Computed values

| crystal | symmetry | case | functional | remark | highest zone-center phonon frequency [cm⁻¹] |
|---|---|---|---|---|---|
| Ba2CeCrS6 | P4/mmm | - | PET-OMat-S (machine-learned potential) | without LO-TO splitting | 359 |
| BSb | - | sheet, +1% biaxial strain in its plane | GGA-PBE | without LO-TO splitting | 674 |
| Fe6Zn2CSe | P4/mmm | - | MACE-MPA-0 (machine-learned potential) | without LO-TO splitting | 938 |
| RuNiCl6 | - | ultrathin sheet, under an in-plane biaxial strain of -0.5% | MACE-MPA-0 (machine-learned potential) | without LO-TO splitting | 307 |